DFT results

With DFT-r2SCAN, we obtain for the HfSi/BP (001) metal-semiconductor junction an interface energy E_int of 1.47 J/m².